{"compound": "zirconium molybdenum carbide Zr₂Mo₂C₃", "space_group": "R3̄m, #166", "method": "RPA@r2SCAN", "formation energy from the elements [eV per atom]": -0.3}